Computed values

At the rev-vdW-DF2//r²SCAN+rVV10 level, the reaction WF6 → WF5* + F* (dissociative adsorption) on bare α-quartz SiO2(0001), closed by siloxane bridges (1.44 nm² cell) (remark: not checked against measurements) shows a reactant Ead (negative for exothermic adsorption) of -0.21 eV and a reaction energy from infinitely separated reactants to the product, best site found of 1.38 eV. According to r²SCAN+rVV10, the etch step Cl2(g) → Cl (on a further Ge) + Cl (on the site's neighbour Ge), with the surface's Ge-Ge and Ge-Ge parted, and Ge-H formed (the first reaction of Cl2 near the Ge-Ge back bond of (*Ge)3GeH) on Ge(111), with one H on each top Ge atom (1.25 nm² cell) (remark: not checked against measurements) has an initial-state adsorption energy Ead (negative for binding) of -0.29 eV and an energy of the product state with respect to the non-interacting reactants of -1.02 eV. At the RPBE//r²SCAN+rVV10 level, the etch step (*Si)(*SiH)SiCl2 + HCl(g) → (*Si)SiCl3 + *SiH2 (HCl breaking the Si-Si chain bond; once the site has reacted with 1 HCl) on H/Si(110) at a coverage of one H on every top-layer Si atom (1.25 nm² cell) (remark: not checked against measurements) shows an initial-state adsorption energy Ead (negative for binding) of 0.03 eV. According to r²SCAN+rVV10, the reaction O-ZnEt* + H2O → O-Zn(OH)* + C2H6 (co-reactant's ligand exchange; following O-H* + ZnEt2 → O-ZnEt* + C2H6; the grafted Zn is bonded to one O and one OH of the surface) on hydroxylated monoclinic HfO2(-111), with 2.3 terminal OH and 2.3 bridging OH per nm² (1.31 nm² cell) (remark: not checked against measurements) has a pre-reaction adsorption energy, negative when bound of -1.39 eV, a ΔE_rxn from the separated reactants to the separated products of -1.21 eV, a reaction energy ΔE, separated reactants → adsorbed products (before desorption) of -1.62 eV and an energy of desorption of the gaseous product of 0.41 eV. At the r²SCAN+rVV10 level, the ligand transfer F* + Ga(CH3)3 → CH3* + GaF(CH3)2, which hands CH3 to a top Al atom (originally bonded to 6 F) on alpha-AlF₃ (011̄2), 6-fold coordinated site (1.92 nm² cell) (remark: not checked against measurements) shows a binding energy of the reactant on the surface before reaction (negative if bound) of -1.49 eV, a ΔE_rxn (separated reactants → separated products) of 0.75 eV, a reaction energy before product desorption, relative to the separated reactants of -1.60 eV and a ΔE_des of the gaseous product of 2.35 eV. At the rev-vdW-DF2//r²SCAN+rVV10 level, the reaction N-H* + BEt3 → N-BEt2* + C2H6 (first ligand exchange) on β-Si₃N₄(0001) with respective NH₂ and NH surface densities of 6.0 and 6.0 nm⁻² (1.50 nm² cell) (remark: not checked against measurements) shows a reactant Ead (negative for exothermic adsorption) of -0.89 eV, a ΔE_rxn (separated reactants → separated products) of -1.47 eV, a ΔE (separated reactants → adsorbed products, before desorption) of -1.66 eV and a volatile by-product desorption energy of 0.20 eV. According to rev-vdW-DF2//r²SCAN+rVV10, the etch step *Ti + *OH + HI(g) → *Ti-I + H2O(g) (HI turning OH into H2O) on anatase TiO₂(001) hydroxylated to 4.7 terminal OH per nm² (1.28 nm² cell) (remark: not checked against measurements) has a binding energy of the reactant on the surface before reaction (negative if bound) of -0.35 eV, a ΔE_rxn (separated reactants → separated products) of 1.09 eV, an energy of reaction at the most favorable site found, from isolated reactants to desorbed products of 0.08 eV and a reaction energy before product desorption, relative to the separated reactants of -0.52 eV.